First-principles data

crystal	symmetry	case	theory	remark	result
ThOPo	P4/nmm	-	optPBE-vdW	-	hole conductivity effective mass (directional harmonic mean) 0.305 m₀
PbO	P6_3mc	isolated sheet, number of layers: 4	r2SCAN+rVV10	-	hole conductivity effective mass (directional harmonic mean) 2.651 m₀
Ca2HFBrCl	I2_12_12_1	-	HSE06+D3(BJ)	-	hole conductivity effective mass (directional harmonic mean) 1.049 m₀; G_VRH 24.51 GPa; Young's modulus (Voigt–Reuss–Hill average) 61.29 GPa; highest zone-center phonon frequency of the computed cell 1023 cm⁻¹; ΔH_mix relative to Ca2HFBr2 (P-4m2) and Ca2HFCl2 (P-4m2) 9.973 meV atom⁻¹; Voigt-Reuss-Hill Poisson ratio ν_VRH 0.250
SrSnSeS	Cm	-	AM05	-	hole conductivity effective mass (directional harmonic mean) 0.171 m₀
KRbCa2As2	P4mm	-	PBEsol+D3(BJ)	-	hole conductivity effective mass (directional harmonic mean) 0.847 m₀
TiSnPtS6	R3	sheet, 4 layers	r2SCAN+rVV10	-	hole conductivity effective mass (directional harmonic mean) 3.406 m₀
In2Se5	C2/m	-	MS-PBEl	-	hole conductivity effective mass (directional harmonic mean) 1.032 m₀
In2S3	Cm	sheet, 2 layers	mTASK	-	hole conductivity effective mass (directional harmonic mean) 0.823 m₀
HfMnO4	P2/c	-	DFT-r2SCAN	not the ground state	hole conductivity effective mass (directional harmonic mean) 1.828 m₀; largest local spin magnetic moment μ_spin 2.574 μB
PbAt2	R-3m	-	rev-vdW-DF2	-	hole conductivity effective mass (directional harmonic mean) 0.489 m₀
TlPbBr3	Cmcm	-	DFT (LDA)	-	hole conductivity effective mass (directional harmonic mean) 0.760 m₀
Cr2Ag2SbS6	C2/m	-	DFT-r2SCAN	-	hole conductivity effective mass (directional harmonic mean) 0.993 m₀; largest local spin magnetic moment μ_spin 2.755 μB
Ag2PbBr4	C2/m	-	vdW-DF2	-	hole conductivity effective mass (directional harmonic mean) 1.745 m₀
K2SCl6	Fm-3m	-	DFT-PBEsol	-	hole conductivity effective mass (directional harmonic mean) 1.849 m₀; G_VRH 8.85 GPa; Young's modulus (Voigt–Reuss–Hill average) 22.47 GPa; c11 24.88 GPa; c12 11.85 GPa; c44 10.87 GPa
VSeSH	Pm	-	r2SCAN+rVV10	-	hole conductivity effective mass (directional harmonic mean) 1.849 m₀; median optical transition energy 3.583 eV
Cs2K2Mg4SbAs3	I4mm	-	DFT-HSE06	-	hole conductivity effective mass (directional harmonic mean) 0.578 m₀; G_VRH 13.72 GPa; Young's modulus (Voigt–Reuss–Hill average) 33.45 GPa; ΔH_mix relative to CsKMg2Sb2 (P4mm) and CsKMg2As2 (P4mm) 12.24 meV atom⁻¹; Voigt-Reuss-Hill Poisson ratio ν_VRH 0.219; longitudinal sound velocity vl (polycrystalline) 3.299 km s⁻¹
Janus SnSSe	P3m1	isolated sheet, number of layers: 3	r2SCAN+D3(BJ)	-	hole conductivity effective mass (directional harmonic mean) 0.428 m₀
Cs4BeAsP	R3m	-	vdW-DF3-opt1	-	hole conductivity effective mass (directional harmonic mean) 1.061 m₀; ΔH_mix relative to Cs4BeP2 (R-3m) and Cs4BeAs2 (R-3m) 0.434 meV atom⁻¹
Cs5H4Br	C2/m	-	BEEF-vdW	doubtful	hole conductivity effective mass (directional harmonic mean) 1.931 m₀
Ag2Al2STe3	C2	-	DFT (LDA)	-	hole conductivity effective mass (directional harmonic mean) 0.313 m₀
Sc2TaNbO8	P2	-	DFT-PBEsol	doubtful	hole conductivity effective mass (directional harmonic mean) 2.668 m₀
KRhSeS	C2/m	-	DFT-PBEsol	-	hole conductivity effective mass (directional harmonic mean) 1.275 m₀; G_VRH 33.13 GPa; Young's modulus (Voigt–Reuss–Hill average) 84.71 GPa; highest zone-center phonon frequency of the computed cell 309.1 cm⁻¹; ΔH_mix relative to KRhSe2 (P-3m1) and KRhS2 (P-3m1) 11.06 meV atom⁻¹; Voigt-Reuss-Hill Poisson ratio ν_VRH 0.278
BiSb7O4S8	I4mm	-	rev-vdW-DF2	doubtful: the gap is so narrow that the bands may be inverted	hole conductivity effective mass (directional harmonic mean) 0.063 m₀
CaAl2B2O7	R-3c	-	DFT-r2SCAN	doubtful	hole conductivity effective mass (directional harmonic mean) 4.400 m₀
Ca3SiO	Imma	-	DFT-HSE06	-	hole conductivity effective mass (directional harmonic mean) 0.129 m₀
MgGeAsP	I2_12_12_1	-	HSE12	-	hole conductivity effective mass (directional harmonic mean) 0.270 m₀
GeAs2Te4	R-3m	isolated sheet, number of layers: 1	DFT (LDA)	-	hole conductivity effective mass (directional harmonic mean) 0.241 m₀
Rb4Al3InBi4H4	P3m1	-	DFT-PBEsol	-	hole conductivity effective mass (directional harmonic mean) 0.071 m₀; ΔH_mix relative to RbInBiH (P3m1) and RbAlBiH (P3m1) 1.233 meV atom⁻¹
Cs2GeCl5Br	I4mm	-	DFT-PBEsol	doubtful	hole conductivity effective mass (directional harmonic mean) 1.384 m₀
Sr2NF	Fd-3m	-	vdW-DF2	doubtful	hole conductivity effective mass (directional harmonic mean) 6.183 m₀
Zn3S2Te	P6_3mc	-	optPBE-vdW	doubtful: the gap is so narrow that the bands may be inverted	hole conductivity effective mass (directional harmonic mean) 0.279 m₀
ZrSe2	Pca2_1	-	rev-vdW-DF2	-	hole conductivity effective mass (directional harmonic mean) 0.297 m₀